DFT-r2SCAN run on Cu3AuS2 (space group P1) finished: elastic constant C45 = -13.9 GPa, elastic constant C46 = -5.0 GPa, elastic constant C56 = 4.6 GPa